At the r2SCAN+rVV10 level, an Sr_Hf + V_O complex at the (100)-plane 180° domain wall in Pca2₁ orthorhombic HfO<sub>2</sub> (with the tetragonal pattern reversed and the polar layers in register, charge 0, defect at (0, 0, 0) and (0.25, -0.25, 0.25) of the non-polar parent's cell, 3-fold O site, one defect per 51 Å² of wall, wall moving with oxygen crossing the cation plane) (remark: not checked against measurements) shows a barrier for the same area of wall without the defect of 0.097 eV.
According to rev-vdW-DF2, the reaction CH3* → CH2* + H* on Si-terminated NiSi2(111) has a C-H distance in the transition state (breaking bond) of 1.75 Å, a magnitude of the transition state's imaginary frequency (rigid slab) of 685 cm-1, a net Bader charge on the adsorbate in the transition state of -1.05 e and a zero-point correction to the forward barrier of -0.16 eV.
According to r2SCAN-D4//ωB97X-D3(BJ), ion-pair production in the gas phase (e + SbH<sub>2</sub>F → SbHF⁺ + H⁻ + e) (remark: not checked against measurements) has a thermochemical threshold energy at 0 K of 10.80 eV.
At the r2SCAN meta-GGA level, a Ga atom (neighbours O at 1.85, 1.89, 1.95 and 2.03 Å; H at 1.74 Å; nearest metal Ga at 2.88 Å; 1.74 Å from the defect) at an O vacancy holding two H (charge 0; as two H on metals; the missing O was bonded to 2 In and 2 Ga; nearest metals Ga at 1.8 Å, In at 2.1 Å, Ga at 2.4 Å, In at 2.5 Å and In at 3.6 Å) in melt-quenched amorphous InGaZnO<sub>4</sub> (quench rate 270 K/ps) (remark: not checked against measurements; a learned potential made the glass; with the core hole its sign may differ) shows an initial-state Ga 1s binding-energy shift (relative to its element's mean in the defect-free film) of 0.41 eV and an initial-state Ga 1s binding-energy shift (relative to the same atom without the defect) of -0.22 eV.
At the PBEsol (partly with r2SCAN force constants) + T-matrix and Boltzmann transport level, Ti on Al's site in wurtzite AlN in P63mc (neutral, 1 unpaired electron, 1e20 defects/cm³, 300 K, relaxation-time approximation) (remark: the same calculation in r2SCAN missed its lab check; leaves out scattering by the defect's spin or reorientation; the force constants are rough; sensitive to a small gap between the defect's levels) shows a phonon frequency (below which 50% of the heat is carried) of 5.2 THz and a phonon mean free path (below which 50% of the heat is carried) of 110 nm.
According to LC-ωPBE-D3(BJ)/SMD//B3LYP-D4 with no outer waters and a literature proton hydration energy, the aqueous-phase reaction C<sub>4</sub>H<sub>6</sub>O<sub>4</sub> = C<sub>4</sub>H<sub>5</sub>O<sub>4</sub>⁻ + H⁺ (ligand, in any protonation state: succinate) (remark: the same calculation in ωB97M-V/SMD missed its lab check; the method's mean absolute error on like measurements is 3.8 log units) has a pKa at 25 °C of 8.4.
At the HISS level, substitutional N on the O site in amorphous In-Ga-O (In:Ga = 3:1) (at an O site originally bonded to In at 2.15 Å, In at 2.16 Å, In at 2.17 Å, In at 2.21 Å) (remark: a learned potential made the glass; not checked against measurements, and a related check on crystals missed; a single hole may be bound too weakly; one site in one model; includes a lasting rearrangement of the glass) shows an effective correlation energy U of -0.05 eV.
According to LAK on r2SCAN geometries, an O atom (bonded to 2 In and 1 Ga at 1.84 to 2.13 Å) in amorphous 1:2:1 indium-gallium-zinc oxide (defect-free, quenched sample 3) (remark: such values missed their lab check; a learned potential made the glass; the sign means little, as η is near 1) has a quadrupole coupling C_Q of ¹⁷O of 4.38 MHz.